| Compound | Symmetry | Method | Minimum atomic pair distance r_min [Å] |
|---|---|---|---|
| Ba2Bi2S5 | C2/m | HSE06 | 2.763 |
| Ba2Cu2Cd2S5 | C2/m | HSE06 | 2.299 |
| InSnI₃ | C2/m, no. 12 | HSE06 | 2.979 |
| PbSnO₃ | C2/m, no. 12 | r2SCAN | 2.041 |
| Nb2Ni7 | C2/m | r2SCAN | 2.269 |
| NiAgZn₄ | C2/m, no. 12 | r2SCAN | 2.458 |
| WTaAs₃ | C2/m, no. 12 | r2SCAN | 2.486 |
| Mg₂Nb₂O₇ | C2/m, no. 12 | HSE06 | 1.813 |